First-principles data

NbWS4 (R3m), As substituting for S (site 3 of 8), 1 in 24 / rev-vdW-DF2 / density of states N(E) averaged over approximately EF ± 0.4 eV 0.397 states/eV per atom
HgZn4Te5 (I-4m2), neutral Zn vacancy defect (site 1 of 2), 30-site supercell / r²SCAN+D3(BJ)-ATM (remark: doubtful: the moment doesn't fit the electron count, so bands are partly filled on this k-mesh) / net spin magnetic moment per cell 1.182 μB / maximum atom-resolved spin moment 0.110 μB
UAgCu4 (F-43m), Hf substitutional on U, site fraction 1/4 / DFT (PBEsol) (remark: not the ground state) / density of states N(E) averaged over approximately EF ± 0.4 eV 1.180 states/eV per atom / spin polarization ratio near the Fermi energy 64.90 % / net spin magnetic moment per cell 4.283 μB / maximum atom-resolved spin moment 1.492 μB
Ga2AlSb3 (10-10) surface (P63mc), thickness t = 11.2 Å / r2SCAN meta-GGA / γ_surf 0.51 J m-2
BeZn2S3 (010) surface (Imm2), thickness t = 5.5 Å / MGGAC / calculated lowest direct bandgap 3.695 eV
mercury telluride (F-43m), Bi substitutional on Hg, site fraction 1/16 / r2SCAN meta-GGA / calculated HOMO-LUMO energy gap ΔEHL 0.000 eV
AlMgZnSbO6 (R3) / SevenNet-l3i5+D3(BJ) (machine-learned potential) / bulk modulus 187 GPa
La5As4Sb (Immm), Ge substitutional on As (site 1 of 2), site fraction 1/12 / optB88-vdW / density of states N(E) averaged over approximately EF ± 0.4 eV 0.332 states/eV per atom
2H-YCuO2 (P63/mmc), Mn substitutional on Cu, site fraction 1/8 / DFT (PBEsol) / energy of substitution 0.23 eV
beta-MoB2 (R-3m), Hf substituting for Mo, 1 in 8 / r2SCAN meta-GGA / density of states N(E) averaged over approximately EF ± 0.4 eV 0.258 states/eV per atom
scandium monoxide (R-3m) / r2SCAN meta-GGA / volume per atom 14.2 A^3/atom
Nb2Sn3 (001) surface (Cmce), thickness t = 14.2 Å / rev-vdW-DF2 / work function φ 4.51 eV
lithium superoxide (001) surface (Pbca), thickness t = 11.0 Å / vdW-DF3-opt1 (remark: doubtful: it includes the strain energy of another functional's geometry) / γ_surf 0.48 J m-2
BaPtZn (11-20) surface (P-6m2), thickness t = 4.4 Å / HSE06 hybrid DFT / work function φ 2.56 eV
LaPtGe3 (100) surface (I4mm), thickness t = 9.0 Å / HSE06 hybrid DFT (remark: doubtful) / density of states N(E) averaged over approximately EF ± 0.2 eV 0.207 states/eV per atom
β-gallium(II) sulfide, Al substitutional on S, site fraction 1/16 / HSE06 hybrid DFT (remark: doubtful: it includes the strain energy of another functional's geometry) / energy of substitution 4.51 eV
Na2LiNb3Rh3In3 (Imm2) / TM (remark: doubtful) / harmonic mean of the directional hole effective masses 0.368 m_e
LiMgCl2Br (001) surface (P21/m), thickness t = 9.0 Å / DFT (PBEsol) / electron affinity 3.06 eV
CuZr2Sb3 (P-4m2), neutral Sb vacancy (8-fold site), 24-atom cell, from the pure elements / PET-OMat-S (machine-learned potential) / E_form 2.72 eV
Au5Ag (10-10) surface (P-62m), thickness t = 12.9 Å / HSE06 hybrid DFT (remark: doubtful: it includes the strain energy of another functional's geometry) / γ_surf 1.00 J m-2
Sc4SiTe3 (I4/mmm) / HSE06 hybrid DFT (remark: doubtful: it includes the strain energy of another functional's geometry) / enthalpy of formation -1.19 eV atom⁻¹
Ti3RhPt2 (110) surface (P4/mmm), thickness t = 8.0 Å / r²SCAN+SOC / calculated VBM–CBM gap 0.00 eV
tetragonal BaTiO3 (P4mm), Ca substituting for Ba, 1 in 8 / DFT (PBEsol) / energy of substitution 0.30 eV
Pd4Te5S3 (P3m1), neutral Te-on-S antisite (site 3 of 3), 36-site supercell / r2SCAN meta-GGA / density of states N(E) averaged over approximately EF ± 0.4 eV 0.435 states/eV per atom
InAl7PAs7 (Cm), neutral As vacancy defect (site 4 of 5), 32-site supercell / DFT-LDA (remark: doubtful) / net spin magnetic moment per cell 0.133 μB / maximum atom-resolved spin moment 0.028 μB
ScCo2In (P4/mmm), neutral Co vacancy defect, 32-atom supercell, elemental reference states / BEEF-vdW (remark: doubtful: it includes the strain energy of another functional's geometry) / E_form 0.62 eV
MgZnGa4O8 (C2/m), neutral Ga vacancy defect (4-fold site), 28-atom supercell, elemental reference states / r²SCAN+rVV10 / E_form 9.56 eV
WMoPt4 (110) surface (P4/mmm), thickness t = 3.9 Å / r2SCAN meta-GGA / work function φ 5.06 eV
La-123 (P4mm), Br substitutional on O (site 3 of 4), site fraction 1/28 / r²SCAN+D4 (remark: doubtful) / energy of substitution 2.92 eV
Co6Ga5Ge (Cmmm), neutral Ga vacancy defect (site 1 of 3), 36-site supercell / PBEsol+DMFT / largest screened d-shell local moment in the paramagnetic phase 0.244 μB / instantaneous d-shell moment (maximum over sites) 1.393 μB
HgInAsSe (R3m), Cd substituting for In, 1 in 7 / DFT (PBEsol) / calculated HOMO-LUMO energy gap ΔEHL 0.000 eV
BeCuAgCl4 (I-4) / DFT (PBEsol) / theoretical density 3.476 g/cc / average distance from each atom to its closest neighbor 2.142 angstrom / cell length a 5.664 angstrom / c-axis length 9.597 angstrom / mean Cu–neighbor distance (4 nearest neighbors) 2.294 angstrom / mean Ag–neighbor distance (4 nearest neighbors) 2.542 angstrom